Simulation summary

IrTa2Ti in Ama2 by r2SCAN => formation energy -0.58 eV per atom
RhNi6Mn in P4/mmm by r2SCAN => field gradient Vzz (Mn) -0.84 ×10²¹ V/m², field gradient's asymmetry (Mn) 0.00, quadrupole coupling size (Mn) 6.68 MHz, highest NQR line (Mn) 2.00 MHz, field gradient Vzz (Rh) 4.28 ×10²¹ V/m², field gradient's asymmetry (Rh) 0.00
Na3SbO9P2 in P212121 by r2SCAN => nearest neighbours (P–O) 1.49 Å, nearest neighbours (Sb–O) 1.94 Å, nearest neighbours (Na–O) 2.18 Å
SnTa4B3 in P63/mmc by r2SCAN => permittivity at 633 nm (ε1) 7.9, permittivity at 633 nm (ε2) 18
C10H11N3O2 in P-1 by r2SCAN+rVV10 => electron mass (at 9° from b) 4.1 m_e, electron mass (at 9° from a) 14 m_e
Ba2Mg6In in C2/m by r2SCAN => nearest neighbours (Mg–In) 2.90 Å, nearest neighbours (Mg–Mg) 2.97 Å, nearest neighbours (Ba–Mg) 3.65 Å
CuPdAs6 in C2/m by r2SCAN => field gradient Vzz (Cu) 0.87 ×10²¹ V/m², field gradient's asymmetry (Cu) 0.55, quadrupole coupling size (Cu) 4.61 MHz, highest NQR line (Cu) 2.42 MHz
SnBeTl2S4 in I-4 by r2SCAN+rVV10 => volume 24.4 Å³ per atom